First-principles data

[MACE-MPA-0 (machine-learned potential)] MgZn₅Te₆ (No. 146): mean atomic volume = 31 A^3/atom
[DFT-r2SCAN] Pt₃GeSi (No. 63): mean atomic volume = 16 A^3/atom
[MACE-MPA-0 (machine-learned potential)] Hf2ZrNb2N5 (R-3m), +2% biaxial strain in the (0001) plane: mean atomic volume = 12 A^3/atom
[PET-OMAD-S (machine-learned potential)] Ga₃AlN₄ (No. 6), biaxially strained by -3% in the (001) plane: mean atomic volume = 11 A^3/atom